Computed values

NiVO3 [C2]; r²SCAN+U; total magnetic moment per atom: 0.60 μ_B/atom
Sc2V5O8 [P2]; r²SCAN+U (remark: the magnetic order is undecided); total magnetic moment per atom: 0.00 μ_B/atom
LiRhIn [P6_3/mmc]; r²SCAN; total magnetic moment per atom: 0.00 μ_B/atom
Na3NbSe4 [Pmn2_1]; PBE; total magnetic moment per atom: 0.00 μ_B/atom
AlThTe3 [R-3]; r²SCAN+rVV10; total magnetic moment per atom: 0.00 μ_B/atom
KB2H7 [C2]; r²SCAN; total magnetic moment per atom: 0.00 μ_B/atom
GeTa2O6 [Cc]; PBE; total magnetic moment per atom: 0.00 μ_B/atom
CuPdTi2Se4 [C2/m]; r²SCAN+rVV10 (remark: the magnetic order is undecided); total magnetic moment per atom: 0.11 μ_B/atom